r2SCAN gives the Ag_Rh defect in NbRh intermetallic [P4/mmm, #123] (1 in 16) a lattice parameter a of 2.851 angstrom, a c-axis lattice parameter of 3.872 angstrom, an average of the 12 shortest interatomic distances from the doping site of 2.864 angstrom and a relative change in volume per atom of 0.659 %.